Computed values

Compound & Symmetry & Functional & Result & experiment \\
\hline
orthorhombic Sc3P2 & Pnma & r2SCAN meta-GGA & mass density 3.46 g cm⁻³; decomposition energy (negative if stable) -24 meV per atom; energy of cohesion 5.20 eV atom⁻¹; DOS at the Fermi level 0.51 per eV per atom & - \\
hP12-tungsten diboride & - & DFT (PBE) & mass density 12.31 g cm⁻³; decomposition energy (negative if stable) 31 meV per atom; energy of cohesion 7.30 eV atom⁻¹; DOS at the Fermi level 0.27 per eV per atom & WB2 (hexagonal): density = 12.75 g/cm³ \\
AgTeI & P41 & r2SCAN+rVV10 & mass density 5.96 g cm⁻³; decomposition energy (negative if stable) 33 meV per atom; energy of cohesion 2.53 eV atom⁻¹ & - \\
tetragonal Tl3BaCl5 & I4/mmm & r2SCAN meta-GGA & mass density 5.64 g cm⁻³; decomposition energy (negative if stable) 27 meV per atom; energy of cohesion 3.38 eV atom⁻¹ & - \\
hexagonal Mg3CuB4 & P-6m2 & r2SCAN meta-GGA & mass density 3.29 g cm⁻³; energy of cohesion 4.31 eV atom⁻¹; DOS at the Fermi level 0.22 per eV per atom & - \\
cubic TiCoH6 & F-43m & r2SCAN meta-GGA & mass density 3.58 g cm⁻³; decomposition energy (negative if stable) 89 meV per atom; energy of cohesion 3.04 eV atom⁻¹; DOS at the Fermi level 0.28 per eV per atom & - \\
cubic LuYH3 & Fd-3m & r2SCAN meta-GGA & mass density 6.69 g cm⁻³; decomposition energy (negative if stable) 37 meV per atom; energy of cohesion 3.76 eV atom⁻¹; DOS at the Fermi level 0.34 per eV per atom & - \\
orthorhombic RaHgSe2 & Pmc2_1 & r2SCAN+rVV10 & mass density 7.39 g cm⁻³; decomposition energy (negative if stable) -7 meV per atom; energy of cohesion 3.26 eV atom⁻¹ & - \\
cubic cobalt phosphoselenide (CoPSe) & P2_13 & r2SCAN meta-GGA & mass density 6.44 g cm⁻³; decomposition energy (negative if stable) 37 meV per atom; energy of cohesion 3.99 eV atom⁻¹ & CoPSe (pyrite-type derivative, Pa-3): density = 6.29 g/cm³ (298 K, high-pressure modification, X-ray density) \\
hexagonal strontium digermanide (SrGe2) & P6_3/mmc & r2SCAN meta-GGA & mass density 5.04 g cm⁻³; energy of cohesion 3.70 eV atom⁻¹; DOS at the Fermi level 0.217 per eV per atom & - \\
hexagonal Zr5AlSb3 & P6_3/mcm & r2SCAN meta-GGA & mass density 7.37 g cm⁻³; decomposition energy (negative if stable) -17 meV per atom; energy of cohesion 5.21 eV atom⁻¹; DOS at the Fermi level 0.46 per eV per atom & - \\
rhombohedral AsI3 & R-3 & r2SCAN+D4 & mass density 4.70 g cm⁻³ & density = 4.63 g/cm³ (rhombohedral) \\
orthorhombic SrScO3 & Pnma & DFT (PBE) & mass density 4.31 g cm⁻³; decomposition energy (negative if stable) 116 meV per atom; energy of cohesion 5.80 eV atom⁻¹; DOS at the Fermi level 0.79 per eV per atom & - \\
RbCrCl3 & Cmcm & r2SCAN+U+rVV10 & mass density 3.15 g cm⁻³; decomposition energy (negative if stable) 15 meV per atom & - \\
tetragonal Ba3Sr6Pd & I4/m & r2SCAN meta-GGA & mass density 3.23 g cm⁻³; energy of cohesion 2.16 eV atom⁻¹ & - \\
orthorhombic Ni2CoS4 & Imma & r2SCAN meta-GGA & mass density 4.96 g cm⁻³; decomposition energy (negative if stable) -7 meV per atom; energy of cohesion 4.22 eV atom⁻¹; DOS at the Fermi level 0.44 per eV per atom & - \\